Compound	Space group	Method	Result
Al3Er2Si2	C2/m	r2SCAN	avg. Bader vol. (Er) 16.1 Å^3; avg. Bader vol. (Al) 15.9 Å^3; avg. Bader vol. (Si) 24.9 Å^3
C16H16FNO3	P2_1	r²SCAN+rVV10	heat of formation -0.19 eV/atom